DFT results

## Gd1 Tl3(100) surface (Pm3̄m, No. 221), GdTl termination above 2 Tl and, on the other side, 2 Tl termination above GdTl
r²SCAN results
mean surface energy: 0.70 J/m²
mean tensile surface stress averaged over directions: 1.5 N/m

## monoclinic HfO2 (P21/c), C on O's site next to Sn on Hf's site
HSE results
remark: some electrons of C_O–Sn_Hf(-4) may be the host's own
binding energy (positive if they attract) (C_O(-2) + Sn_Hf(-2) → C_O–Sn_Hf(-4)): -1.11 eV

## C₅H₁₆Cl₂MgO₉P₂(001) surface (P1̄, No. 2), H termination above half a layer of H and H, from the bulk band edges
r2SCAN+rVV10 results
electron affinity: 1.53 eV

## As2 F12 Pd1 (P1̄, No. 2)
r2SCAN+rVV10 results
energy above hull: 0.0 meV/atom
cohesive energy: 3.55 eV/atom
density: 4.38 g/cm³